tetragonal AuCu2AsTe4 (space group I-42m), constrained to the AgCu2AsTe4 lattice; r2SCAN meta-GGA; lowest optical phonon at the zone centre (negative if imaginary) 34.87 cm⁻¹
tetragonal B2PAs (space group P-4m2); GFN1-xTB (tight binding) (remark: without LO-TO splitting); top optical phonon 743 cm-1
cubic Hf3SnO8 (space group P-43m); DFT (PBEsol); volume 11.0 Å³/atom
trigonal Zr2Sn2PtS10 (space group P-3m1); rVV10; shear modulus (Hill average) 24.57 GPa; Young's modulus (Hill average) 61.28 GPa; elastic constant C11 134.8 GPa; elastic constant C12 34.09 GPa; elastic constant C13 15.12 GPa
tetragonal Al2CS (space group P-4m2); DFT (PBEsol) (remark: without LO-TO splitting); top optical phonon 713 cm-1
orthorhombic Rh3PtAl4 (space group Pmmm), under 6 GPa; DFT (PBEsol); density of states within about 0.2 eV of the Fermi level 0.262 states/eV per atom
trigonal Pb2SnSSe2 (space group P-3m1); HSE06 hybrid DFT; volume 27.7 Å³/atom
α-SnS; r2SCAN meta-GGA; theoretical band gap 1.16 eV; vs lab value: band gap 1.08 eV (300 K, optical absorption)